DFT results

barium platinum sulfide BaPtS3 (P63/mmc, No. 194) by r2SCAN meta-GGA (remark: elastically unstable) → elastic constant (C11) 87.7 GPa, elastic constant (C12) 29.8 GPa, elastic constant (C13) 23.4 GPa, elastic constant (C33) 99.1 GPa, elastic constant (C44) -16.9 GPa
MnGe2I6 (P-31m, No. 162) by r2SCAN+U+rVV10 → volume 35.0 Å³ per atom
YbSiN2 (P21/c, No. 14) by r2SCAN meta-GGA → magnetic moment 0.00 μB per atom
titanium iron arsenide TiFeAs (Pnma, No. 62) by r2SCAN meta-GGA → states at the Fermi level 0.50 per eV per atom